compound; space group; method; result
BaIr₂Zn; R3m, no. 160; DFT (r2SCAN); "5p orbital population per Ba atom (occupied states) 6.0; band center ε_5p − EF of occupied Ba states -13.87 eV; 5d orbital population per Ir atom (occupied states) 8.2; band center ε_5d − EF of occupied Ir states -2.94 eV; 3d orbital population per Zn atom (occupied states) 10; band center ε_3d − EF of occupied Zn states -7.65 eV"
LaNiSn; Pnma, no. 62; DFT (r2SCAN); "5s orbital population per Sn atom (occupied states) 1.3; band center ε_5s − EF of occupied Sn states -7.56 eV; 5p orbital population per Sn atom (occupied states) 2.9; band center ε_5p − EF of occupied Sn states -2.39 eV"
NiPdCuGa; F-43m; DFT (r2SCAN); "4s orbital population per Ga atom (occupied states) 1.2; band center ε_4s − EF of occupied Ga states -7.48 eV; 4p orbital population per Ga atom (occupied states) 2.5; band center ε_4p − EF of occupied Ga states -4.08 eV"
NaLaSe₂; R-3m, no. 166; r2SCAN+rVV10; "5d orbital population per La atom (occupied states) 1.8; 4f orbital population per La atom (occupied states) 0.2; occupied La 4f band center relative to the valence band maximum -0.71 eV; 4p orbital population per Se atom (occupied states) 4.9; occupied Se 4p band center relative to the valence band maximum -1.21 eV"
Ca₂ScAu₄Ga₃; P-4m2, no. 115; DFT (r2SCAN); "3d orbital population per Sc atom (occupied states) 1.8; band center ε_3d − EF of occupied Sc states -2.24 eV; 5d orbital population per Au atom (occupied states) 9.6; band center ε_5d − EF of occupied Au states -5.22 eV; 4s orbital population per Ga atom (occupied states) 1.5; band center ε_4s − EF of occupied Ga states -6.59 eV"
C₈H₁₄ClN₃O₄; P-1, no. 2; r2SCAN+rVV10; "2p orbital population per N atom (occupied states) 3.2; occupied N 2p band center relative to the valence band maximum -6.15 eV; 3p orbital population per Cl atom (occupied states) 5.7; occupied Cl 3p band center relative to the valence band maximum -0.26 eV"
Ti3NiRh2Ga3; P-62m; DFT (r2SCAN); "4s orbital population per Ga atom (occupied states) 1.2; band center ε_4s − EF of occupied Ga states -7.03 eV; 4p orbital population per Ga atom (occupied states) 2.5; band center ε_4p − EF of occupied Ga states -3.21 eV"
La4Mg3Sn; R-3m; DFT (r2SCAN); "5d orbital population per La atom (occupied states) 2.6; band center ε_5d − EF of occupied La states -1.25 eV; 4f orbital population per La atom (occupied states) 0.1; band center ε_4f − EF of occupied La states -0.79 eV; 5s orbital population per Sn atom (occupied states) 1.4; band center ε_5s − EF of occupied Sn states -7.16 eV"